{"formula": "LaRu2P2", "sg": "I4/mmm, no. 139", "xc": "SCAN", "DOS near E_F (about ±0.4 eV) [states/eV per atom]": 0.460}
{"formula": "Ga8Se5S3", "sg": "Cm, no. 8", "xc": "PBE+D3(BJ)", "mean layer spacing [angstrom]": 7.864}
{"formula": "rhombohedral Sb", "sg": "R-3m", "case": "(10-11) surface, 18.0 Å film", "xc": "PBE+D3(BJ)", "work function Φ [eV]": 4.46, "lab value": "Sb (rhombohedral, R-3m): work function 4.55 eV"}
{"formula": "tantalum monoarsenide", "case": "thin film exposing the (100) face, ~9 Å thick", "xc": "SCAN", "work function Φ [eV]": 4.85}
{"formula": "L12 AuCu3", "sg": "Pm-3m", "case": "(111) surface, 4.3 Å film", "xc": "DFT (PBEsol)", "work function Φ [eV]": 5.09}
{"formula": "NaInOS", "sg": "Pmm2, no. 25", "xc": "DFT (PBE)", "a-axis lattice constant [angstrom]": 3.600, "length of lattice vector b [angstrom]": 3.954, "unit-cell edge length c [angstrom]": 5.989}
{"formula": "cubic cadmium(II) selenide", "sg": "F-43m, no. 216", "xc": "DFT (PBEsol)", "a-axis lattice constant [angstrom]": 6.090, "density ρ [g/cm³]": 5.628, "average nearest-neighbor distance [angstrom]": 2.637, "minimum interatomic distance [angstrom]": 2.637, "lab value": "a = 6.05 Å (β (cubic)), density 5.655 g/cm³ (zincblende, 300 K)"}
{"formula": "BaTi2As2O", "sg": "P4/mmm, no. 123", "case": "lanthanum-for-barium substitution, site fraction 1/4", "xc": "DFT (PBE)", "DOS near E_F (about ±0.4 eV) [states/eV per atom]": 0.625}
{"formula": "elemental silicon-II", "case": "(0 0 1) facet, 5.3-Å-thick slab", "xc": "r2SCAN meta-GGA", "work function Φ [eV]": 4.00, "lab value": "Si (Fd-3m): work function 4.85 eV (single crystal, (001) face, 2x1 reconstructed clean surface)"}
{"formula": "CdZnIn4O8", "sg": "F-43m, no. 216", "case": "neutral interstitial cadmium, 28-atom supercell, elemental reference states", "xc": "PBE+D3", "remark": "doubtful: it includes the strain energy of another functional's geometry", "E_f [eV]": 3.43}
{"formula": "Hf3Se4Te2", "sg": "P-3m1", "xc": "r2SCAN+rVV10", "DOS near E_F (about ±0.4 eV) [states/eV per atom]": 0.147}
{"formula": "CaFCl", "sg": "P63/mmc, no. 194", "case": "neutral vacant calcium site, 24-atom supercell, elemental reference states", "xc": "PBE+D3", "E_f [eV]": 11.36}
{"formula": "Sc4AlN5", "sg": "C2/m, no. 12", "case": "neutral vacant nitrogen site (next to 6 Sc), 30-atom supercell, elemental reference states", "xc": "MACE-MPA-0 (machine-learned potential)", "E_f [eV]": 3.54}
{"formula": "monoclinic HfO2", "sg": "P21/c", "xc": "GW (G0W0@PBE)", "calculated band-gap energy [eV]": 5.60, "lab value": "band gap 5.8 eV (monoclinic)"}
{"formula": "cubic perovskite calcium titanium oxide", "xc": "DFT (PBEsol)", "longitudinal sound velocity v_l (polycrystalline) [km/s]": 9.220, "isotropic aggregate V_S [km/s]": 5.280, "θ_D^el [K]": 777.2, "lab value": "CaTiO3 (perovskite, Pnma): longitudinal speed of sound 8.84 km/s (isotropic aggregate), transverse speed of sound 5.07 km/s (isotropic aggregate value), Debye temperature 750 K (from elastic constants, from room-temperature mean sound velocity)"}
{"formula": "CdMgCl4", "sg": "C2/m, no. 12", "case": "two-dimensional crystal, 1-layer-thick film", "xc": "PBE+D3(BJ)", "remark": "doubtful", "direction-averaged hole mass m_h (harmonic mean) [m_e]": 1.120}
{"formula": "GaAlP2", "sg": "P3m1, no. 156", "case": "(11-20) facet, 5.8-Å-thick slab", "xc": "DFT (PBE)", "E_surf [J m-2]": 0.79}
{"formula": "hexagonal close-packed metallic lead", "case": "(0001) facet, 11.7-Å-thick slab", "xc": "DFT-LDA", "DOS near E_F (about ±0.2 eV) [states/eV per atom]": 0.583}
{"formula": "GeSi11", "sg": "Pmm2, no. 25", "case": "neutral vacant silicon site (site 3 of 7), 24-atom supercell, Si-rich conditions", "xc": "DFT-LDA", "remark": "doubtful: it includes the strain energy of another functional's geometry", "E_f [eV]": 3.86}
{"formula": "zinc-blende SiGe", "case": "(1 1 0) facet, slab thickness 5.9 Å, H-passivated", "xc": "optB88-vdW", "remark": "doubtful: it includes the strain energy of another functional's geometry", "surface energy γ relative to the bulk crystal and gas-phase H2 [J m-2]": 0.262}
{"formula": "ZrReSi", "sg": "P-62m", "xc": "DFT (PBEsol)", "E_f [eV atom⁻¹]": -0.82}
{"formula": "Ba2MnO3", "sg": "C2/c, no. 15", "case": "gallium-for-manganese substitution, site fraction 1/4", "xc": "DFT (PBE)", "remark": "not the ground state", "total spin magnetic moment of the cell [μB]": 14, "largest atomic spin magnetic moment [μB]": 3.643}
{"formula": "zinc-blende aluminium nitride", "case": "(1 1 0) facet, 9.3-Å-thick slab", "xc": "DFT (PBE)", "remark": "doubtful: it includes the strain energy of another functional's geometry", "E_surf [J m-2]": 2.29}
{"formula": "CoCu", "sg": "Pmmn, no. 59", "xc": "DFT (PBEsol)", "a-axis lattice constant [angstrom]": 2.481, "length of lattice vector b [angstrom]": 3.489, "unit-cell edge length c [angstrom]": 5.008, "density ρ [g/cm³]": 9.382, "average nearest-neighbor distance [angstrom]": 2.423, "minimum interatomic distance [angstrom]": 2.406}
{"formula": "NiPt", "sg": "R-3m, no. 166", "case": "(11-20) facet, 5.4-Å-thick slab", "xc": "revPBE", "E_surf [J m-2]": 2.14}
{"formula": "CoNiGeSi", "sg": "Pmm2, no. 25", "xc": "DFT (PBEsol)", "E_f [eV atom⁻¹]": -0.34}
{"formula": "antiperovskite Ca3PbO", "sg": "Pm-3m", "xc": "HSE06 hybrid DFT", "calculated band-gap energy [eV]": 0.35}
{"formula": "moncheite (platinum ditelluride)", "case": "(11-20) facet, 8.1-Å-thick slab", "xc": "DFT (PBE)", "remark": "doubtful", "DOS near E_F (about ±0.2 eV) [states/eV per atom]": 0.682}
{"formula": "Hf4N3", "sg": "R3m, no. 160", "xc": "rev-vdW-DF2", "remark": "doubtful", "DOS near E_F (about ±0.4 eV) [states/eV per atom]": 0.421}
{"formula": "dipalladium silicide", "sg": "P-62m, no. 189", "xc": "SCAN", "DOS near E_F (about ±0.4 eV) [states/eV per atom]": 0.204}
{"formula": "Ag2Cr3Se5STe", "sg": "P31m, no. 157", "xc": "MACE-MPA-0 (machine-learned potential)", "V/N [Å³/atom]": 19.7}
{"formula": "TaWS3Se", "sg": "P3m1", "case": "As substituting for Se, 1 in 4", "xc": "PBE+D3(BJ)", "remark": "doubtful", "DOS near E_F (about ±0.4 eV) [states/eV per atom]": 0.492}